Calculated properties

At the SOGGA level, Al2ScSn in P4/mmm (on the lattice of Mg2ScSn) shows a D(E) averaged from about 0.2 eV below to about 0.2 eV above E$_F$ of 0.524 states/eV per atom. At the HSE12s level, NbW in P4/nmm shows a D(E) averaged from about 0.2 eV below to about 0.2 eV above E$_F$ of 0.537 states/eV per atom and a mean magnitude of the group velocity on the Fermi surface of 8.260 10⁵ m/s. At the SCAN level, Ag$_2$Li$_6$B in Fm-3m, no. 225 shows a D(E) averaged from about 0.2 eV below to about 0.2 eV above E$_F$ of 0.395 states/eV per atom. At the MGGAC level, Sc$_3$Sb$_2$Se in Immm, no. 71 (under uniaxial strain of -3.6% in the [100] direction, other dimensions fixed) shows a D(E) averaged from about 0.2 eV below to about 0.2 eV above E$_F$ of 0.332 states/eV per atom. According to DFT-r2SCAN, cubic perovskite OsBaO$_3$ (at 4 GPa) has a D(E) averaged from about 0.2 eV below to about 0.2 eV above E$_F$ of 0.793 states/eV per atom. According to MS-B86bl, AgTeF$_6$ in Fm-3m, no. 225 (+2.4% biaxial strain in (111), no Poisson relaxation) has a D(E) averaged from about 0.2 eV below to about 0.2 eV above E$_F$ of 0.213 states/eV per atom, a strain energy per atom of 2.670 meV/atom and an average in-plane normal stress (+ tensile, − compressive) of 1.237 GPa. According to AM05, CoV$_6$Se$_2$ in P-62m, no. 189 (using the Ti$_6$CoSe$_2$ cell parameters) has a D(E) averaged from about 0.2 eV below to about 0.2 eV above E$_F$ of 1.437 states/eV per atom, a spin polarization ratio near the Fermi energy of 7.71 % and a maximum site-projected spin moment of 0.151 Bohr magnetons. At the DFT-HSE06 level, SnCd$_4$Se$_5$ in I4/mmm, no. 139 (+2% axial strain in the [110] direction) shows a D(E) averaged from about 0.2 eV below to about 0.2 eV above E$_F$ of 0.097 states/eV per atom, a strain energy per atom of 2.654 meV/atom and a σ (uniaxial, tension positive) of 1.753 GPa. At the revTPSS level, Mo2PdTe3Se3 in R3 shows a D(E) averaged from about 0.2 eV below to about 0.2 eV above E$_F$ of 0.788 states/eV per atom, a spin polarization ratio near the Fermi energy of -4.20 % and a maximum site-projected spin moment of 1.147 Bohr magnetons. At the PBEsol+SOC level, Lu2RuAgC in P4/mmm shows a D(E) averaged from about 0.2 eV below to about 0.2 eV above E$_F$ of 0.484 states/eV per atom. According to DFT-r2SCAN, AuPtRhMg in Pmmm, no. 47 has a D(E) averaged from about 0.2 eV below to about 0.2 eV above E$_F$ of 0.925 states/eV per atom and a mean magnitude of the group velocity on the Fermi surface of 3.853 10⁵ m/s. At the LDA (VWN) level, Ga$_2$AgNi$_2$ in P-3m1, no. 164 (using the Pt$_2$AgGa$_2$ cell parameters) shows a D(E) averaged from about 0.2 eV below to about 0.2 eV above E$_F$ of 0.561 states/eV per atom. At the DFT-PBEsol level, half-Heusler PtMgSb (biaxial ε$_∥$ = +0.5%, (110) plane) shows a D(E) averaged from about 0.2 eV below to about 0.2 eV above E$_F$ of 0.415 states/eV per atom, a mean magnitude of the group velocity on the Fermi surface of 7.937 10⁵ m/s, a strain energy per atom of 0.484 meV/atom and an average in-plane normal stress (+ tensile, − compressive) of 0.725 GPa. According to DFT-HSE06, LuPb in Cmcm has a D(E) averaged from about 0.2 eV below to about 0.2 eV above E$_F$ of 0.414 states/eV per atom and a mean magnitude of the group velocity on the Fermi surface of 6.290 10⁵ m/s. At the DFT-r2SCAN level, In$_5$Pd$_2$Sr in Immm, no. 71 shows a D(E) averaged from about 0.2 eV below to about 0.2 eV above E$_F$ of 0.306 states/eV per atom, a G$_{VRH}$ of 28.69 GPa, an isotropic Young's modulus in the Voigt–Reuss–Hill (VRH) scheme of 75.11 GPa, a polycrystalline Poisson's ratio ν (Hill average) of 0.309, a polycrystalline longitudinal sound velocity of 3.675 km s⁻¹ and an aggregate shear-wave velocity V$_S$ of 1.932 km s⁻¹. According to DFT-r2SCAN, Ir$_5$V in P4/mmm, no. 123 (using the VPt$_5$ cell parameters) has a D(E) averaged from about 0.2 eV below to about 0.2 eV above E$_F$ of 0.918 states/eV per atom. At the WC level, Ti$_4$C$_2$SnP in P-6m2, no. 187 shows a D(E) averaged from about 0.2 eV below to about 0.2 eV above E$_F$ of 0.346 states/eV per atom. According to AM05, Ga$_3$AuPd$_2$Mg$_3$ in P-62m, no. 189 has a D(E) averaged from about 0.2 eV below to about 0.2 eV above E$_F$ of 0.351 states/eV per atom. According to DFT-PBEsol, Au$_2$Pt in P-3m1, no. 164 has a D(E) averaged from about 0.2 eV below to about 0.2 eV above E$_F$ of 0.405 states/eV per atom and a mean magnitude of the group velocity on the Fermi surface of 8.328 10⁵ m/s. According to DFT-PBEsol, ordered Hf$_{0.25}$Ti$_{0.75}$P in Pm-3m, no. 221 (using the HfZr$_3$P$_4$ cell parameters) has a D(E) averaged from about 0.2 eV below to about 0.2 eV above E$_F$ of 0.715 states/eV per atom. According to DFT (LDA), NiAs-type SnPt (biaxial ε$_∥$ = +1.6%, (11-20) plane) has a D(E) averaged from about 0.2 eV below to about 0.2 eV above E$_F$ of 0.374 states/eV per atom, a mean magnitude of the group velocity on the Fermi surface of 9.462 10⁵ m/s, a strain energy per atom of 6.140 meV/atom and an average in-plane normal stress (+ tensile, − compressive) of 3.063 GPa. At the DFT-PBEsol level, ordered InAs$_{0.2}$Sb$_{0.8}$ in R3m, no. 160 shows a D(E) averaged from about 0.2 eV below to about 0.2 eV above E$_F$ of 0.047 states/eV per atom, a G$_{VRH}$ of 21.05 GPa, an isotropic Young's modulus in the Voigt–Reuss–Hill (VRH) scheme of 54.59 GPa, a C$_{11}$ of 76.58 GPa, a C$_{12}$ of 31.07 GPa and a C$_{13}$ of 26.29 GPa. According to DFT-r2SCAN, In$_2$Pd$_3$Sc$_2$ in R-3m, no. 166 has a D(E) averaged from about 0.2 eV below to about 0.2 eV above E$_F$ of 0.378 states/eV per atom. At the DFT-HSE06 level, Cu$_3$Ir$_4$ in R3, no. 146 (at 10 GPa) shows a D(E) averaged from about 0.2 eV below to about 0.2 eV above E$_F$ of 0.643 states/eV per atom.